DFT results

Formula	Space group	Functional	Nearest-neighbour Mn–O distance [Å]	Nearest-neighbour Li–O distance [Å]	Nearest-neighbour Cu–O distance [Å]
orthorhombic LiCuMnO4	Imma	r²SCAN+U	1.89	1.93	1.97